Simulation summary

Q: What does DFT (PBEsol) give for V2CrC6 (P6/mmm, no. 191) (cell parameters taken from V2CrB6)?
A: The density of states within about 0.2 eV of the Fermi level is 0.782 states/eV per atom and the spin polarisation near the Fermi level is 16.17 %.

Q: What does DFT (PBEsol) give for AuGe4BiSb4 (P2, no. 3) (under 3 GPa pressure)?
A: The density of states within about 0.2 eV of the Fermi level is 0.450 states/eV per atom.

Task: estimate the r2SCAN meta-GGA result for Sr2SnAs2 (Immm).
Answer: density of states within about 0.2 eV of the Fermi level 0.323 states/eV per atom

Q: What does DFT (PBEsol) give for Ti3Rh2Cu2Al (Pmm2, no. 25) (+2.4% biaxial strain parallel to (001))?
A: The density of states within about 0.2 eV of the Fermi level is 0.933 states/eV per atom, the energy relative to the unstrained cell is 2.731 meV/atom and the mean in-plane stress, positive in tension is 1.623 GPa.

Task: estimate the DFT (PBEsol) result for Lu2MnIr4As3 (P-4m2, no. 115) (remark: not the ground state).
Answer: density of states within about 0.2 eV of the Fermi level 0.506 states/eV per atom, spin polarisation near the Fermi level 4.71 % and largest spin moment on one atom 2.034 μB

Task: estimate the DFT (PBEsol) result for Ba3Al2In4 (C2/m, no. 12) (under 3 GPa pressure).
Answer: density of states within about 0.2 eV of the Fermi level 0.497 states/eV per atom

Task: estimate the BEEF-vdW result for Mg4Au3Sb (I4/mmm, no. 139).
Answer: density of states within about 0.2 eV of the Fermi level 0.269 states/eV per atom

Task: estimate the DFT (PBEsol) result for Ba2HfNbO6 (Fm-3m, no. 225) (+3% biaxial strain parallel to (111)).
Answer: density of states within about 0.2 eV of the Fermi level 0.234 states/eV per atom, energy relative to the unstrained cell 22.50 meV/atom and mean in-plane stress, positive in tension 8.651 GPa

Task: estimate the r2SCAN+SOC result for alpha-Sn (Fd-3m).
Answer: density of states within about 0.2 eV of the Fermi level 0.040 states/eV per atom

Task: estimate the r2SCAN meta-GGA result for UFe4Si4 (I4/m, no. 87) (remark: not the ground state).
Answer: density of states within about 0.2 eV of the Fermi level 0.734 states/eV per atom, spin polarisation near the Fermi level -28.77 % and largest spin moment on one atom 2.349 μB

Task: estimate the DFT-LDA result for Mo2N (I41/amd) (+2.4% uniaxial strain along [110], other dimensions held).
Answer: density of states within about 0.2 eV of the Fermi level 0.723 states/eV per atom

Q: What does r2SCAN meta-GGA give for Zr2Ta2C3 (C2/m) (+1.5% shear strain between [001] and [010])?
A: The density of states within about 0.2 eV of the Fermi level is 0.281 states/eV per atom, the energy relative to the unstrained cell is 1.598 meV/atom and the shear stress is 2.487 GPa.

Task: estimate the rVV10 result for Pt7In (Fm-3m) (on the lattice of Hg7In).
Answer: density of states within about 0.2 eV of the Fermi level 2.537 states/eV per atom

Q: What does DFT (PBEsol) give for TiNbN (P4/nmm, no. 129)?
A: The density of states within about 0.2 eV of the Fermi level is 0.522 states/eV per atom, the shear modulus (Hill average) is 84.97 GPa, the Young's modulus (Hill average) is 227.4 GPa, the elastic constant C11 is 357.5 GPa, the elastic constant C12 is 202.2 GPa and the elastic constant C13 is 153.1 GPa.

Task: estimate the DFT (PBEsol) result for Ba3Ga4Sn2 (C2/m, no. 12).
Answer: density of states within about 0.2 eV of the Fermi level 0.444 states/eV per atom

Q: What does optB86b-vdW give for Zr3Ga3Al2 (Pmmm, no. 47)?
A: The density of states within about 0.2 eV of the Fermi level is 0.506 states/eV per atom.

Q: What does DFT (PBEsol) give for Fe2Co2Al3Si (P4/mmm, no. 123) (-1% strain applied along the [001] axis)?
A: The density of states within about 0.2 eV of the Fermi level is 0.807 states/eV per atom, the spin polarisation near the Fermi level is -31.37 %, the largest spin moment on one atom is 0.431 μB, the energy relative to the unstrained cell is 0.804 meV/atom and the uniaxial stress, positive in tension is -2.326 GPa.

Q: What does WC give for C15 ZrMo2?
A: The density of states within about 0.2 eV of the Fermi level is 0.561 states/eV per atom.

Q: What does rSCAN give for Cr3B4 (Immm) (at 4 GPa)?
A: The density of states within about 0.2 eV of the Fermi level is 0.597 states/eV per atom.

Q: What does HSE06 hybrid DFT give for Fe3CoPdMn (P3m1) (at 20 GPa)?
A: The density of states within about 0.2 eV of the Fermi level is 0.359 states/eV per atom, the spin polarisation near the Fermi level is -43.67 % and the largest spin moment on one atom is 3.860 μB.

Q: What does mBEEF give for Cr2Ir (Cmcm, no. 63) (-1.5% biaxial strain parallel to (001)) (remark: doubtful: the average over energy may be far from the value at the Fermi level itself, and can even change the other way)?
A: The density of states within about 0.2 eV of the Fermi level is 1.152 states/eV per atom.

Task: estimate the SCAN result for Ru.
Answer: density of states within about 0.2 eV of the Fermi level 0.733 states/eV per atom and mean Fermi velocity 7.286 10⁵ m/s

Q: What does DFT-LDA give for β-Nb2C (P-31m) (+1.12% shear strain between [11-20] and [1-100])?
A: The density of states within about 0.2 eV of the Fermi level is 0.453 states/eV per atom.

Task: estimate the r2SCAN+rVV10 result for Ta2SnS4Se2 (P3m1, no. 156) (+1.2% biaxial strain parallel to (0001)).
Answer: density of states within about 0.2 eV of the Fermi level 0.656 states/eV per atom

Task: estimate the r2SCAN+D3(BJ)-ATM result for TiRhPtCu (Pmmm, no. 47) (under 6 GPa pressure).
Answer: density of states within about 0.2 eV of the Fermi level 0.190 states/eV per atom and mean Fermi velocity 4.405 10⁵ m/s

Task: estimate the DFT-LDA result for Pd2Te3 (R-3m, no. 166).
Answer: density of states within about 0.2 eV of the Fermi level 0.502 states/eV per atom

Task: estimate the PBEsol+SOC result for β-MnB (+1.5% strain applied along the [010] axis).
Answer: density of states within about 0.2 eV of the Fermi level 0.590 states/eV per atom, largest spin moment on one atom 1.819 μB and largest orbital moment on one atom, in size 0.014 μB

Q: What does HSE06 hybrid DFT give for SnMoS2Se2 (Pm, no. 6) (under 4 GPa pressure) (remark: doubtful: the average over energy may be far from the value at the Fermi level itself, and can even change the other way)?
A: The density of states within about 0.2 eV of the Fermi level is 0.203 states/eV per atom.

Q: What does optB88-vdW give for cubic perovskite SrNbO3 ((001) biaxial strain, ε∥ = +2%, ε⊥ = 0)?
A: The density of states within about 0.2 eV of the Fermi level is 0.261 states/eV per atom.

Q: What does DFT-LDA give for Co7Pt (Fmm2)?
A: The density of states within about 0.2 eV of the Fermi level is 0.888 states/eV per atom, the spin polarisation near the Fermi level is -53.70 % and the largest spin moment on one atom is 1.668 μB.

Task: estimate the DFT (PBEsol) result for χ-WCo3.
Answer: density of states within about 0.2 eV of the Fermi level 0.759 states/eV per atom, spin polarisation near the Fermi level -2.79 % and largest spin moment on one atom 0.315 μB

Q: What does MS0 give for CuTiS3 (P21/m, no. 11)?
A: The density of states within about 0.2 eV of the Fermi level is 0.343 states/eV per atom.